DFT results

When a single Rh adatom at a close-packed step of Cu(100) is calculated with transition-state theory on RPBE with r2SCAN+rVV10's prefactor (remark: the same calculation in r2SCAN+rVV10 missed its lab check on barriers; the adatom is metastable, as it's lower once it enters or rearranges the surface), the rate per path of hopping on the terrace (25 °C) is 0.010 s⁻¹, the rate per path of hopping on the terrace (100 °C) is 8.6 s⁻¹, the rate per path of hopping on the terrace (250 °C) is 19000 s⁻¹ and the rate per path of hopping on the terrace (400 °C) is 1.4e+06 s⁻¹.
We ran transition-state theory on r2SCAN+rVV10 with PBEsol's prefactor on a single Rh adatom at an A-type step on Rh(111) with 50% Sn in the edge row, at every other site (remark: this method missed its lab check on barriers; the slab's magnetism may be an artefact; the added element's arrangement is assumed) and found that its rate per path of hopping on the terrace (25 °C) is 4.7e+10 s⁻¹.